Computed values

At the rVV10 level, Zr<sub>2</sub>SnPtSe<sub>8</sub> in P3m1 shows a density of states within about 0.4 eV of the Fermi energy of 0.184 states/eV per atom.

According to GAM, CuAgB<sub>2</sub>Se<sub>4</sub> in P-1 has a density of states within about 0.4 eV of the Fermi energy of 0.235 states/eV per atom.

At the DFT-PBEsol level, Mn<sub>3</sub>PtP in P-4m2 shows a density of states within about 0.4 eV of the Fermi energy of 0.797 states/eV per atom and a maximum phonon frequency at Γ (simulation cell) of 480.8 cm⁻¹.

At the r²SCAN+SOC level, Pd9AgAu2 in P-3m1 shows a density of states within about 0.4 eV of the Fermi energy of 1.152 states/eV per atom and a mixing enthalpy with respect to Pm-3m Pd<sub>3</sub>Ag and Pm-3m Pd<sub>3</sub>Au of -2.912 meV atom⁻¹.

According to DFT (r2SCAN), Zn<sub>3</sub>LaAl<sub>8</sub> in P3m1 has a density of states within about 0.4 eV of the Fermi energy of 0.427 states/eV per atom.

At the rVV10 level, Sn2ReMoS8 in P3m1 shows a density of states within about 0.4 eV of the Fermi energy of 0.252 states/eV per atom.

According to DFT (r2SCAN), FeCo<sub>3</sub>Sn<sub>8</sub> in P422 (remark: doubtful: a missing or small moment may come from starting with too little spin, or none) has a density of states within about 0.4 eV of the Fermi energy of 0.641 states/eV per atom, a maximum phonon frequency at Γ (simulation cell) of 232.3 cm⁻¹ and a mixing enthalpy with respect to I4/mcm FeSn<sub>2</sub> and I4/mcm CoSn<sub>2</sub> of 52.06 meV atom⁻¹.

At the rVV10 level, ZrTe<sub>2</sub>Se in P2<sub>1</sub>/m (remark: doubtful: this method may have relaxed the cell to another structure than the given one) shows a density of states within about 0.4 eV of the Fermi energy of 0.277 states/eV per atom and a maximum phonon frequency at Γ (simulation cell) of 219.0 cm⁻¹.

According to WC, Sc<sub>6</sub>As<sub>2</sub>PSe<sub>3</sub> in C2/m has a density of states within about 0.4 eV of the Fermi energy of 0.419 states/eV per atom.

According to HSEsol, Fe<sub>8</sub>Co<sub>2</sub>SnSi in I4/mmm has a density of states within about 0.4 eV of the Fermi energy of 0.336 states/eV per atom, a spin polarisation in the vicinity of the Fermi level of -26.73 % and a maximum site-projected spin moment of 3.181 Bohr magnetons.

According to DFT-PBEsol, Nb<sub>3</sub>MoV<sub>8</sub> in P-4m2 has a density of states within about 0.4 eV of the Fermi energy of 1.145 states/eV per atom, a VRH shear modulus G of 48.18 GPa, an E<sub>Hill</sub> of 134.2 GPa, a maximum phonon frequency at Γ (simulation cell) of 383.2 cm⁻¹, a mixing enthalpy with respect to Fd-3m NbV<sub>2</sub> and Fd-3m MoV<sub>2</sub> of -13.98 meV atom⁻¹ and a polycrystalline Poisson's ratio ν (Hill average) of 0.392.

According to DFT (r2SCAN), Ta<sub>2</sub>PdRh<sub>3</sub>Al<sub>2</sub> in I4mm has a density of states within about 0.4 eV of the Fermi energy of 0.390 states/eV per atom, a maximum phonon frequency at Γ (simulation cell) of 360.9 cm⁻¹ and a mixing enthalpy with respect to P4/mmm TaRh<sub>2</sub>Al and P4/mmm TaPd<sub>2</sub>Al of -11.79 meV atom⁻¹.